DFT results

[LDA] tetragonal Li2TlPO4 in I-42m, #121: calculated band gap = 3.31 eV
[PBE0] rhombohedral La2GaFeO6 in R-3, #148 (remark: not the ground state): calculated band gap = 4.17 eV
[GGA-PBEsol] hexagonal Mn2Ge in P63/mmc, #194, -0.5% biaxial strain parallel to (0001): calculated band gap = 0.00 eV
[optB88-vdW] monoclinic Rb4H4TeSSe2 in Cm, #8, keeping the Cs4H4TeSSe2 lattice (remark: doubtful: it relaxed to a cell whose proportions differ from the given one's by over 8%): calculated band gap = 2.19 eV
[HSE] Ga4NAs3 in Pmm2: calculated band gap = 0.00 eV
[HSE] orthorhombic Cs3ClBr2 in Immm, #71: calculated band gap = 5.51 eV
[HSE] Al5N4Sb in I-4m2: calculated band gap = 0.00 eV
[HSE] rhombohedral Nb2WC2 in R3m, #160: calculated band gap = 0.00 eV
[BEEF-vdW] Mo2Ru in I4/mmm: calculated band gap = 0.00 eV
[r2SCAN+D3(BJ)] rhombohedral La6MoO12 in R-3, #148, -0.75% biaxial strain parallel to (10-10): calculated band gap = 2.75 eV
[GW (G0W0 from HSE06)] triclinic KB3S5 in P1, #1, +2.4% axial strain in the [010] direction: calculated band gap = 4.75 eV
[GGA-PBEsol] tetragonal CaScSb in P4/nmm, #129: calculated band gap = 0.00 eV